Calculated properties

Task: estimate the rVV10 result for HfZrPtS6 (P3m1).
Answer: computed maximum gap around the Fermi energy 0.568 eV and computed ε(lowest unoccupied) − ε(highest occupied) 0.568 eV

Task: estimate the r2SCAN0 result for the neutral O self-interstitial (O_i) in V2OF4 (#2) (28-site supercell).
Answer: computed maximum gap around the Fermi energy 3.151 eV, computed ε(lowest unoccupied) − ε(highest occupied) 3.151 eV, net spin magnetic moment per cell 14 μ_B and maximum spin magnetic moment on a single atom 1.668 μ_B

Task: estimate the HSE12 result for MgAl2Se4 (P-42m).
Answer: computed maximum gap around the Fermi energy 3.394 eV and computed ε(lowest unoccupied) − ε(highest occupied) 3.394 eV

Task: estimate the HISS result for As replacing Se (As_Se) (site 1 of 2) in a sheet of In2SSe2 (1 of 8 replaced).
Answer: computed maximum gap around the Fermi energy 1.641 eV, computed ε(lowest unoccupied) − ε(highest occupied) 1.641 eV, net spin magnetic moment per cell 1 μ_B and maximum spin magnetic moment on a single atom 0.526 μ_B